First-principles data

Q: What does rev-vdW-DF2 give for BHOC(CH3)(CHC(CH3)(O)) adsorbed on the Ir (100) facet?
A: The shortest B–Ir bond length between adsorbate and surface is 2.08 Å, the shortest C–Ir bond length between adsorbate and surface is 2.15 Å, the shortest O–Ir bond length between adsorbate and surface is 2.14 Å, the boron–hydrogen bond length in the adsorbate is 1.21 Å, the boron–oxygen bond length in the adsorbate is 1.36 Å and the longest O-C bond length in the adsorbate is 1.43 Å.